Simulation summary

formula; space group; system; method; remark; result
monoclinic As₂SSe₂; C2/m, monoclinic; pressure: 0.5 GPa; rev-vdW-DF2; doubtful; photon energy at which the absorption coefficient reaches 10 μm⁻¹ 1.100 eV
orthorhombic Nb₁₁Ta; Cmmm, orthorhombic; pressure: 3 GPa; HSE; -; atomic volume 18 A^3/atom
monoclinic Mg₂InAl₂; P2/m, monoclinic; -; HSE; -; lowest q = 0 optical phonon frequency ν_opt (minus sign if imaginary) 70.59 cm⁻¹
tetragonal ordered Ba₀.₅Sr₀.₅Zr₀.₅Ti₀.₅O₃; P4mm, tetragonal; -; r²SCAN; -; atomic volume 14 A^3/atom